Crystal & System & Functional & Remark & Isotropic hyperfine constant A_iso of ¹¹⁵In [MHz] & ¹¹⁵In HFCC (smallest-magnitude principal component) [MHz] & ¹¹⁵In hyperfine coupling tensor principal component (intermediate in magnitude) [MHz] & Largest-magnitude eigenvalue of the In-115 hyperfine matrix [MHz] \\
\hline
underdense amorphous InGaZnO4 of density 5.53 g/cm³ & In atom (neighbours O at 2.11, 2.14, 2.16, 2.26, 2.27 and 2.35 Å; nearest metal Zn at 3.00 Å; 5.82 Å from the defect) at an O vacancy holding one H (charge 0; as H on metal; the missing O was bonded to 1 Ga and 2 Zn; nearest metals Zn at 1.6 Å, Zn at 1.8 Å, Ga at 2.2 Å, Zn at 3.3 Å and Ga at 3.3 Å) & HSE06 on r2SCAN geometries & not checked against measurements; a learned potential made the glass; this method's Ga and In couplings were 30 to 70% too small in two measured radicals; the isotropic part lacks core polarization; this form is never the stable one in HSE06 & 40.4 & 38.7 & 38.8 & 43.8 \\